Crystal	Space group	Functional	Calculated density [g/cc]	Energy relative to the most stable decomposition products [meV per atom]	Crystal binding energy relative to isolated atoms [eV atom⁻¹]
CaMn2F6	P42/mnm	r2SCAN+rVV10	3.54	40	4.94